Simulation summary

| Formula | Method | Distance to the nearest Re atom (at the step's foot) [Å] | Bader charge (at the step's foot) [e] | Magnitude of its Hirshfeld spin moment (at the step's foot) [μB] |
|---|---|---|---|---|
| single Ag adatom at an A step (with a square microfacet) of Re(0001) | r2SCAN+rVV10 | 2.79 | -0.10 | 0.00 |